First-principles data

crystal  case  method  remark  result
amorphous Si40O70 (SiOₓ, x = 1.75)  reaction Si-Si + HBr → Si-Br + H-Si of one molecule with one Si-Si bond, at one representative 2.38 Å bond, attacked Si coordinated to 3 O and 1 Si, leaving Si coordinated to 3 O and 1 Si at 107°, 108° and 118° to that bond  r2SCAN on r2SCAN+rVV10 geometries  barely checked against measurements; the glass is a bond-switching model; other bonds change too; probably about 0.2 eV too low, to judge by coupled cluster on molecules  transition-state energy (relative to the free gas and the empty glass) 1.84 eV; activation barrier (from the molecule's lowest state beside the bond) 1.39 eV
amorphous Y2Si2O7  reaction Si-O + NH3 → Si-NH2 + H-O of one molecule with one Si-O bond, at one 1.65 Å bond picked for a low product, with the attacked Si bonded to 4 O, and the leaving O to 1 Si and 2 Y at angles of 92° and 122° to the bond  r2SCAN on r2SCAN+rVV10 geometries  barely checked against measurements; a learned potential made the glass; other bonds change too; probably about 0.2 eV too low, to judge by coupled cluster on molecules; the search is unsure in glasses with a metal  transition-state energy (relative to the free gas and the empty glass) 2.37 eV
OSG network (SiCOH) of composition Si30C10O55H30 with a third as many CH3 groups as silicon atoms  reaction Si-CH3 + H2S → Si-SH + CH4 of one molecule with one Si-CH3 bond, average of 3 typical bonds  PBE0-D3(BJ) on r2SCAN+rVV10 geometries  barely checked against measurements; the glass is a bond-switching model; probably about 0.2 eV too low, to judge by coupled cluster on molecules; at some sites the saddle has a second imaginary mode  transition-state energy (relative to the free gas and the empty glass) 2.38 eV; activation barrier (from the molecule's lowest state beside the bond) 2.81 eV
glassy HfSiO4  reaction Hf-O + H2S → Hf-SH + H-O of one molecule with one Hf-O bond, one site selected for low TS energy, d(Hf–O) = 2 Å, ∠Hf–O–Si = 164°, attacked Hf with 6 O neighbors, leaving O with 1 Si and 1 Hf  r2SCAN+rVV10  barely checked against measurements; a learned potential made the glass; other bonds change too; probably about 0.2 eV too low, to judge by coupled cluster on molecules; the search is unsure in glasses with a metal; the attacked bond doesn't fully break; a higher saddle may lie on the way  transition-state energy (relative to the free gas and the empty glass) -0.35 eV; activation barrier (from the molecule's lowest state beside the bond) 0.72 eV
glassy La2Hf2O7  reaction Hf-O + NH3 → Hf-NH2 + H-O of one molecule with one Hf-O bond, one site chosen for a low-lying TS, bond length 2.03 Å, attacked Hf neighbors: 6 O, leaving O neighbors: 1 Hf + 3 La, angles to the bond: 87°, 95°, 96°  r2SCAN on r2SCAN+rVV10 geometries  barely checked against measurements; a learned potential made the glass; other bonds change too; probably about 0.2 eV too low, to judge by coupled cluster on molecules; the search is unsure in glasses with a metal; the attacked bond doesn't fully break; a higher saddle may lie on the way  transition-state energy (relative to the free gas and the empty glass) 1.02 eV
glassy GeS2  reaction S-S + NH3 → S-NH2 + H-S of one molecule with one S-S bond, at one 2.06 Å bond picked as typical, with the attacked S bonded to 2 S, and the leaving S to 1 S and 1 Ge at an angle of 96° to the bond  r2SCAN on r2SCAN+rVV10 geometries  barely checked against measurements; a learned potential made the glass; probably about 0.2 eV too low, to judge by coupled cluster on molecules  transition-state energy (relative to the free gas and the empty glass) 1.54 eV; activation barrier (from the molecule's lowest state beside the bond) 1.76 eV
glassy As2Se3  reaction As-As + HCl → As-Cl + H-As of one molecule with one As-As bond, d(As–As) = 2.52 Å for a single typical bond, attacked As: 2 Se, 1 As, leaving As: 2 Se, 1 As, at 93/106° to the bond  PBE0-D3(BJ) on r2SCAN+rVV10 geometries  barely checked against measurements; a learned potential made the glass; other bonds change too; probably about 0.2 eV too low, to judge by coupled cluster on molecules; the highest of 4 saddles  transition-state energy (relative to the free gas and the empty glass) 1.66 eV; activation barrier (from the molecule's lowest state beside the bond) 2.04 eV
glassy GeSe  reaction Ge-Ge + H2O → Ge-OH + H-Ge of one molecule with one Ge-Ge bond, lowest-lying among such bonds considered  r2SCAN on r2SCAN+rVV10 geometries  barely checked against measurements; a learned potential made the glass; probably about 0.2 eV too low, to judge by coupled cluster on molecules  transition-state energy (relative to the free gas and the empty glass) 0.61 eV
non-crystalline SiOCN with 11 atom % H (represented by Si40O40N18C10H14)  reaction Si-O + CH3OH → Si-OCH3 + H-O of one molecule with one Si-O bond, attack on Si bonded to 3 O and 1 C, cleaving one typical 1.6 Å bond to O that bridges 2 Si at 120°  r2SCAN+rVV10  barely checked against measurements; the glass is a bond-switching model; probably about 0.2 eV too low, to judge by coupled cluster on molecules; the attacked bond doesn't fully break; a higher saddle may lie on the way  transition-state energy (relative to the free gas and the empty glass) 2.16 eV; activation barrier (from the molecule's lowest state beside the bond) 2.97 eV
hydrogenated amorphous SiC with 42 atomic percent hydrogen (simulated as Si40C44H60)  reaction Si-C + HCl → Si-Cl + H-C of one molecule with one Si-C bond, single typical site, bond length 1.95 Å, target Si coordination: 1 H and 3 C, leaving C coordination: 4 Si, angles to the bond at C: 108°, 109°, 110°  r2SCAN+rVV10  barely checked against measurements; the glass is a bond-switching model; probably about 0.2 eV too low, to judge by coupled cluster on molecules; the highest of 2 saddles; a higher saddle may lie on the way  transition-state energy (relative to the free gas and the empty glass) 2.93 eV; activation barrier (from the molecule's lowest state beside the bond) 2.24 eV
amorphous Si44O66 (SiOₓ, x = 1.5)  reaction Si-Si + H2 → Si-H + H-Si of one molecule with one Si-Si bond, lowest-lying among such bonds considered  rev-vdW-DF2 on r2SCAN+rVV10 geometries  barely checked against measurements; the glass is a bond-switching model; probably about 0.2 eV too low, to judge by coupled cluster on molecules  transition-state energy (relative to the free gas and the empty glass) 1.80 eV
glassy MgAl2O4  reaction Al-O + HF → Al-F + H-O of one molecule with one Al-O bond, lowest-lying among such bonds considered  rev-vdW-DF2 on r2SCAN+rVV10 geometries  barely checked against measurements; a learned potential made the glass; probably about 0.2 eV too low, to judge by coupled cluster on molecules; the search is unsure in glasses with a metal; the molecule may have easier ways to react; the attacked bond doesn't fully break; a higher saddle may lie on the way  transition-state energy (relative to the free gas and the empty glass) -0.35 eV
a-SiOC (9 at.% C, H-free, Si42C10O64 supercell)  reaction Si-C + H2S → Si-SH + H-C of one molecule with one Si-C bond, average of 3 typical bonds  PBE0-D3(BJ) on r2SCAN+rVV10 geometries  barely checked against measurements; the glass is a bond-switching model; probably about 0.2 eV too low, to judge by coupled cluster on molecules; many such bonds gave no path  transition-state energy (relative to the free gas and the empty glass) 2.66 eV; activation barrier (from the molecule's lowest state beside the bond) 3.14 eV
BPSG oxide with atomic ratios B/Si = 3/14 and P/Si = 2/14 (simulation cell Si28B6P4O75)  reaction Si-O + HBr → Si-Br + H-O of one molecule with one Si-O bond, average of 3 typical bonds  rev-vdW-DF2 on r2SCAN+rVV10 geometries  barely checked against measurements; the glass is a bond-switching model; probably about 0.2 eV too low, to judge by coupled cluster on molecules; at some sites the attacked bond doesn't fully break  transition-state energy (relative to the free gas and the empty glass) 1.72 eV; activation barrier (from the molecule's lowest state beside the bond) 1.96 eV
phosphosilicate glass (P/Si molar ratio 0.125, simulated as Si32P4O74)  reaction Si-O + CH3OH → Si-OCH3 + H-O of one molecule with one Si-O bond, one site selected for low TS energy, d(Si–O) = 1.63 Å, ∠Si–O–P = 155°, attacked Si with 4 O neighbors, leaving O with 1 P and 1 Si  PBE0-D3(BJ) on r2SCAN+rVV10 geometries  barely checked against measurements; the glass is a bond-switching model; probably about 0.2 eV too low, to judge by coupled cluster on molecules  transition-state energy (relative to the free gas and the empty glass) 0.35 eV; activation barrier (from the molecule's lowest state beside the bond) 0.80 eV
trigonally bonded (sp²) a-BN  reaction B-N + HCl → B-Cl + H-N of one molecule with one B-N bond, one bond chosen for a low-lying TS, d(B–N) = 1.44 Å, ∠B–N–B = 106° and 112° from this bond, 3 N on the attacked B, 3 B on the leaving N  r2SCAN on r2SCAN+rVV10 geometries  barely checked against measurements; the glass is a bond-switching model; probably about 0.2 eV too low, to judge by coupled cluster on molecules; the highest of 2 saddles  transition-state energy (relative to the free gas and the empty glass) -0.20 eV